Formula	Symmetry	Case	Functional	Remark	Result
Hf3Rh2Pd	Cmmm	-	r²SCAN	-	bulk resistivity times mean free path along the axis where the product is largest 9.93 ×10⁻¹⁶ Ω m²
orthorhombic F3 Nb1 O2 Rb2	Pnma, orthorhombic	-	r²SCAN	-	number of 4p electrons per rubidium atom in filled states 6.0; centroid of the occupied Rb 4p PDOS (E_VBM = 0) -8.11 eV; number of 4d electrons per niobium atom in filled states 2.5; centroid of the occupied Nb 4d PDOS (E_VBM = 0) -3.08 eV; number of 2p electrons per oxygen atom in filled states 4.8; centroid of the occupied O 2p PDOS (E_VBM = 0) -1.40 eV
LaYSbTe	R3m	121Sb Mössbauer spectrum	r²SCAN+rVV10	-	δIS (Sb, rel. to InSb) 1.44 mm/s; antimony nuclear quadrupole coupling e²Qq -0.61 mm/s; antimony electric field gradient (Vzz) 1.38 ×10²¹ V/m²; antimony electric field gradient (EFG) asymmetry parameter 0.00
triclinic C10H12N2O8S2	P-1, triclinic	-	r²SCAN+rVV10	-	number of 2p electrons per carbon atom in filled states 2.8; centroid of the occupied C 2p PDOS (E_VBM = 0) -4.43 eV; number of 1s electrons per hydrogen atom in filled states 0.7; centroid of the occupied H 1s PDOS (E_VBM = 0) -5.69 eV; number of 2p electrons per oxygen atom in filled states 4.7; centroid of the occupied O 2p PDOS (E_VBM = 0) -2.78 eV
tetragonal Cu1 Zn1 Zr4	P4/mmm, tetragonal	-	r²SCAN	-	width of the hyperbolic frequency range 0.00 eV; mean ε2 over 800–2500 nm (interband only, no Drude term) 38
CsBaCuF6	C2/m	-	HSE	-	theoretical smallest valence-to-conduction band separation at the same k-point 3.06 eV
orthorhombic Ir1 Na1 Ni1 O4	Imma, orthorhombic	-	r²SCAN+U	-	hole effective mass along [010] 0.64 m₀; hole eff. mass (a direction) 6.1 m₀; hole effective mass along [001] 46 m₀
monoclinic Co5 Ga1	C2/m, monoclinic	-	r²SCAN	-	plasma energy 5.70 eV; Fermi velocity vF (rms) 4.42 ×10⁵ m/s; interconnect figure of merit ρλ 9.74 ×10⁻¹⁶ Ω m²; minimum plasma energy ħω_p 5.22 eV; Drude plasma energy (maximum over directions) 6.13 eV; ρλ product along the best axis 8.14 ×10⁻¹⁶ Ω m²
rhombohedral Cu1 K5 Sb2	R-3m, rhombohedral	-	r²SCAN+rVV10	-	electron mass m* in the basal (ab) plane 0.24 m₀; me*[001] 0.22 m₀
tetragonal Si1 Zr3	I4/mmm, tetragonal	-	r²SCAN	-	imaginary part of the interband dielectric function at 0.5 eV 66; imaginary part of the interband dielectric function at 0.75 eV 62; imaginary part of the interband dielectric function at 1 eV 40; imaginary part of the interband dielectric function at 1.25 eV 34; imaginary part of the interband dielectric function at 1.5 eV 28; imaginary part of the interband dielectric function at 2 eV 21
cubic Ba1 Cu3 O12 Rh4	Im-3, cubic	-	r²SCAN+U	-	barium electric field gradient (Vzz) 0.00 ×10²¹ V/m²; copper electric field gradient (Vzz) -8.21 ×10²¹ V/m²; copper electric field gradient (EFG) asymmetry parameter 0.01; Cu NQCC (absolute value) 43.7 MHz; highest Cu NQR frequency 21.8 MHz; rhodium electric field gradient (Vzz) 6.56 ×10²¹ V/m²
tetragonal Pt4 Rh4 W1	I4/mmm, tetragonal	-	r²SCAN	metallic, and in good metals electrons carry most of the heat	bulk-to-shear modulus ratio 2.10; longitudinal sound velocity vL 5.20 km/s; transverse sound velocity 2.81 km/s; mean sound speed 3.13 km/s; ΘD 382 K; κL,min 1.0 W/(m K)
orthorhombic Ba1 La1 Mg10	Pmmm, orthorhombic	-	r²SCAN	-	Ba-5d N(EF) per eV per Ba atom 1.11; La-5d N(EF) per eV per La atom 1.44; La-4f N(EF) per eV per La atom 0.11
monoclinic Au4 Cu3 Mn2	C2/m, monoclinic	-	r²SCAN	-	elastic constant C11 198 GPa; elastic constant C12 121 GPa; elastic constant C13 104 GPa; elastic constant C22 173 GPa; elastic constant C23 130 GPa; elastic constant C33 186 GPa
Mn2Fe2NiIrAl2	P-4m2	-	r²SCAN	-	net magnetization 0.00 Bohr magnetons per atom
rhombohedral Co3 O7 P1	R3m, rhombohedral	-	r²SCAN+U	-	elastic constant C11 193 GPa; elastic constant C12 116 GPa; elastic constant C13 141 GPa; elastic constant C33 293 GPa; elastic constant C44 77.2 GPa; elastic constant C14 -11.4 GPa
monoclinic Cd1 Cl4 Ga1 I1	C2/m, monoclinic	-	r²SCAN+rVV10	-	centroid of the occupied I 5p PDOS (E_VBM = 0) -1.26 eV; number of 3p electrons per chlorine atom in filled states 5.4; centroid of the occupied Cl 3p PDOS (E_VBM = 0) -2.13 eV
tetragonal C1 Pd1 Ru1 Y2	P4/mmm, tetragonal	-	r²SCAN	-	nearest-neighbour Ru–C distance 1.91 Å; nearest-neighbour Y–C distance 2.47 Å; nearest-neighbour Y–Pd distance 3.13 Å
monoclinic Co2 Ru1 Zr8	C2/m, monoclinic	-	r²SCAN	-	elastic constant C44 47.6 GPa; elastic constant C55 27.8 GPa; elastic constant C66 52.6 GPa; elastic constant C15 -5.2 GPa; elastic constant C25 -1.2 GPa; elastic constant C35 -9.0 GPa
Cs2KLuAs2	Ibam	-	r²SCAN+rVV10 shifted to the HSE06 gap	-	theoretical offset of the absorption onset above the band gap 0.12 eV; photon energy at which the direct absorption coefficient reaches 10 μm⁻¹ 2.71 eV; absorption coefficient at 589 nm from direct transitions 2.2 per μm; η_max of an ideal 0.5 μm thick solar cell (direct transitions only) 21.9 %
monoclinic C14H42CdN4O16	C2, monoclinic	-	r²SCAN+rVV10	-	m*_DOS,h 5.3 m₀; VB effective density of states at 300 K 3e+20 per cm³; energy spacing of the two uppermost valence bands 0.14 eV
CrNi5As	P4/mmm	-	r²SCAN	-	L* 83; CIELAB a* 2; colour coordinate b* 3; C* 4
hexagonal Hf4 Sc3	P6_3/m, hexagonal	-	r²SCAN	-	imaginary part of the interband dielectric function at 0.5 eV 51; imaginary part of the interband dielectric function at 0.75 eV 41; imaginary part of the interband dielectric function at 1 eV 33; imaginary part of the interband dielectric function at 1.25 eV 26; imaginary part of the interband dielectric function at 1.5 eV 22; imaginary part of the interband dielectric function at 2 eV 21
hexagonal Al1 Cu1 Dy1	P-62m, hexagonal	-	r²SCAN	-	imaginary part of the interband dielectric function at 3 eV 13; imaginary part of the interband dielectric function at 5 eV 6.8
orthorhombic Ir1 Si3 V12	Pmmm, orthorhombic	-	r²SCAN	-	imaginary part of the interband dielectric function at 0.5 eV 127; imaginary part of the interband dielectric function at 0.75 eV 68; imaginary part of the interband dielectric function at 1 eV 57; imaginary part of the interband dielectric function at 1.25 eV 50; imaginary part of the interband dielectric function at 1.5 eV 46; imaginary part of the interband dielectric function at 2 eV 31
tetragonal Mg1 Mn1 O6 Ta1	P4_2nm, tetragonal	-	r²SCAN+U	-	slope of ln(magnetic moment) vs. ln(volume) 1.04; bulk modulus under hydrostatic loading 181 GPa
α-BaCu4S3	-	-	r²SCAN	-	average partial charge on barium by Bader partitioning 1.46 e; average partial charge on copper by Bader partitioning 0.40 e; average partial charge on sulfur by Bader partitioning -1.02 e
Sc3As2Se	Immm	-	r²SCAN	-	D(EF) 0.30 per eV per atom
tetragonal Ag1 Mn1 Pd2	P4/mmm, tetragonal	-	r²SCAN	-	magnetic moment on the manganese atom 4.26 μ_B; magnetic moment on the palladium atom 0.14 μ_B
monoclinic Br4 Pu1 Rb2	C2/m, monoclinic	-	r²SCAN+rVV10	-	volume 35.5 Å^3/atom
L12 YbIn3	-	-	r²SCAN	-	450 nm reflectance 79 %; 550 nm reflectance 80 %; 633 nm reflectance 80 %; 650 nm reflectance 80 %
Li3CoMn2O6	C2	-	r²SCAN+U	-	nearest-neighbour Mn–O distance 1.89 Å; nearest-neighbour Li–O distance 2.01 Å; nearest-neighbour Co–O distance 2.06 Å